Calculated properties

Q: What does PBEsol give for Cu2ZnPbS4 (I-42m) (remark: doubtful: it relaxed to a cell whose proportions differ from the given one's by over 8%)?
A: The average DOS within approximately ±0.2 eV of the Fermi level is 0.286 states/eV per atom.

Task: estimate the r²SCAN result for CoPtNi₂Si₄ (I4mm) (cell parameters taken from CoPtNi₂Al₄).
Answer: average DOS within approximately ±0.2 eV of the Fermi level 0.354 states/eV per atom

Q: What does LDA give for YScAu₂Si₂ (P3m1) (at a pressure of 8 GPa)?
A: The average DOS within approximately ±0.2 eV of the Fermi level is 0.375 states/eV per atom.

Q: What does MS2 give for Mn₂CoGa (P4/mmm)?
A: The average DOS within approximately ±0.2 eV of the Fermi level is 0.320 states/eV per atom, the average Fermi velocity is 3.479 10⁵ m/s, the spin polarization around the Fermi energy is -21.72 % and the maximum site-projected spin moment is 3.175 Bohr magnetons.

Q: What does PBEsol give for TiAl₅TaRe₂ (Cm)?
A: The average DOS within approximately ±0.2 eV of the Fermi level is 0.521 states/eV per atom.

Q: What does PBEsol give for Ti₅CuAl₄ (P4/mmm)?
A: The average DOS within approximately ±0.2 eV of the Fermi level is 0.867 states/eV per atom.

Task: estimate the PBEsol result for Mn2S3 (R-3c) (-1.5% biaxial strain in the (0001) plane).
Answer: average DOS within approximately ±0.2 eV of the Fermi level 0.521 states/eV per atom, maximum site-projected spin moment 2.022 Bohr magnetons, E_strain 3.802 meV atom⁻¹ and average in-plane normal stress (+ tensile, − compressive) -2.681 GPa

Q: What does PBEsol give for TaNbRu₂Co₄ (Pmm2)?
A: The average DOS within approximately ±0.2 eV of the Fermi level is 1.069 states/eV per atom.

Task: estimate the r²SCAN result for 1T-palladium diselenide (P3̄m1) (+1% uniaxial strain parallel to [11̄00]).
Answer: average DOS within approximately ±0.2 eV of the Fermi level 0.373 states/eV per atom, average Fermi velocity 5.007 10⁵ m/s, E_strain 0.638 meV atom⁻¹ and uniaxial stress (+ tensile, − compressive) 0.983 GPa

Q: What does LDA give for BaLaTi₂N₅ (P4/mmm) (+1.5% uniaxial strain parallel to [001])?
A: The average DOS within approximately ±0.2 eV of the Fermi level is 0.605 states/eV per atom.

Q: What does r2SCAN+rVV10 give for Pd₂Ir₃Ni₂ (R3m) (cell parameters taken from Pd₂Co₃Ni₂)?
A: The average DOS within approximately ±0.2 eV of the Fermi level is 1.078 states/eV per atom.

Q: What does HSE06 give for YbPd₂Pt (P4/mmm) ((001)-plane biaxial strain: -1.6%) (remark: doubtful: the average over energy may be far from the value at the Fermi level itself, and can even change the other way)?
A: The average DOS within approximately ±0.2 eV of the Fermi level is 1.094 states/eV per atom.

Q: What does SOGGA give for Ti6In2N (P-3m1)?
A: The average DOS within approximately ±0.2 eV of the Fermi level is 1.201 states/eV per atom.

Q: What does TM give for TlAlPAs (I4₁md) (cell parameters taken from ScAlPAs)?
A: The average DOS within approximately ±0.2 eV of the Fermi level is 0.372 states/eV per atom.

Q: What does PBEsol give for wurtzite manganese telluride ((101̄0)-plane biaxial strain: +2%) (remark: not the ground state)?
A: The average DOS within approximately ±0.2 eV of the Fermi level is 0.668 states/eV per atom, the average Fermi velocity is 1.212 10⁵ m/s, the spin polarization around the Fermi energy is -76.16 %, the maximum site-projected spin moment is 4.301 Bohr magnetons, the E_strain is 3.514 meV atom⁻¹ and the average in-plane normal stress (+ tensile, − compressive) is 0.992 GPa.
In the lab, unstrained MnTe (NiAs type, P63/mmc) shows an ordered moment of 5 μB (for Mn).

Task: estimate the HSE06 result for Ti₆CoPt (I4/mmm) ((001)-plane biaxial strain: -2%) (remark: doubtful: the average over energy may be far from the value at the Fermi level itself, and can even change the other way).
Answer: average DOS within approximately ±0.2 eV of the Fermi level 0.840 states/eV per atom

Q: What does SCAN give for Co₄AgPd (P4/mmm)?
A: The average DOS within approximately ±0.2 eV of the Fermi level is 0.741 states/eV per atom, the spin polarization around the Fermi energy is -63.98 % and the maximum site-projected spin moment is 1.956 Bohr magnetons.

Task: estimate the rVV10 result for Mo₅Cr (C2/m).
Answer: average DOS within approximately ±0.2 eV of the Fermi level 0.653 states/eV per atom

Q: What does LDA give for NiAgGa4 (P4/mmm)?
A: The average DOS within approximately ±0.2 eV of the Fermi level is 0.367 states/eV per atom.

Q: What does HSE06 give for Mg₅In (Amm2)?
A: The average DOS within approximately ±0.2 eV of the Fermi level is 0.366 states/eV per atom.

Q: What does AM05 give for MgPd5AlGa (I4mm)?
A: The average DOS within approximately ±0.2 eV of the Fermi level is 0.346 states/eV per atom.

Q: What does r²SCAN give for Nb₄Mo₂C₃ (P3m1)?
A: The average DOS within approximately ±0.2 eV of the Fermi level is 0.407 states/eV per atom.

Q: What does mTASK give for Ti₂CrRh (P4/mmm)?
A: The average DOS within approximately ±0.2 eV of the Fermi level is 0.687 states/eV per atom and the average Fermi velocity is 3.531 10⁵ m/s.

Q: What does WC give for Pb4Rh2Au2CN (I4/mmm) (remark: doubtful)?
A: The average DOS within approximately ±0.2 eV of the Fermi level is 0.432 states/eV per atom.

Q: What does optB86b-vdW give for silicon carbide (P4̄m2)?
A: The average DOS within approximately ±0.2 eV of the Fermi level is 0.244 states/eV per atom.

Q: What does mBEEF give for PtGa (Pm-3m) (on the lattice of PtAl)?
A: The average DOS within approximately ±0.2 eV of the Fermi level is 0.359 states/eV per atom and the average Fermi velocity is 8.687 10⁵ m/s.

Q: What does PBEsol give for V₃Zn₂ (I4/mmm) (+1% uniaxial strain parallel to [110])?
A: The average DOS within approximately ±0.2 eV of the Fermi level is 0.741 states/eV per atom, the E_strain is -0.232 meV atom⁻¹ and the uniaxial stress (+ tensile, − compressive) is -0.759 GPa.

Q: What does PBEsol give for Mg3Lu4Ga (P4/mmm) (on the lattice of Mg3Y4Ga)?
A: The average DOS within approximately ±0.2 eV of the Fermi level is 0.866 states/eV per atom.

Q: What does r2SCAN+rVV10 give for In₄N₂PSb (R3m)?
A: The average DOS within approximately ±0.2 eV of the Fermi level is 0.190 states/eV per atom.

Q: What does r²SCAN give for ZrGaNi₆ (P4/mmm)?
A: The average DOS within approximately ±0.2 eV of the Fermi level is 0.796 states/eV per atom, the GH is 75.00 GPa, the aggregate Young's modulus Y (VRH) is 199.3 GPa, the C11 is 316.4 GPa, the C12 is 96.25 GPa and the C13 is 164.4 GPa.

Task: estimate the WC result for Pt₂CoNiAl₆ (Pm) (+4.5% (001) biaxial strain, out-of-plane dimension fixed).
Answer: average DOS within approximately ±0.2 eV of the Fermi level 0.338 states/eV per atom

Task: estimate the r²SCAN result for Mg2PdAl (P4/mmm).
Answer: average DOS within approximately ±0.2 eV of the Fermi level 0.324 states/eV per atom and average Fermi velocity 9.561 10⁵ m/s